Simulation summary

With r2SCAN meta-GGA, we obtain for Rb2PdClF2Br (#38) (remark: doubtful) a directionally averaged hole effective mass (harmonic mean) of 2.071 m₀. With MS-PBEl, we obtain for Ga2B2AsPSb2 (#5) a formation energy per atom of 0.04 eV/atom. Calculations on Hg2ZnSeTe2 (I-4m2) with DFT (PBEsol) yield a single-crystal elastic constant C44 of 23.36 GPa, a polycrystalline Poisson's ratio ν (Hill average) of 0.344, a polycrystalline P-wave velocity of 3.083 km/s, a transverse wave speed cT in a polycrystalline solid of 1.503 km/s and a Debye temperature derived from elastic moduli of 161.2 K. Calculations on ZnCdSSe (Cm) with Stillinger-Weber (force field) yield an average volume per atom of 23.8 Å3/atom.